tetragonal Ga$_{2}$MgGeN$_{4}$(110) surface (space group I$\bar{4}$2m); r2SCAN meta-GGA; surface energy 1.99 J m⁻²
orthorhombic Ni$_{2}$CoFe (space group Pmmn); r2SCAN meta-GGA; modulus of elasticity in shear 93 GPa; elastic modulus (E) 244 GPa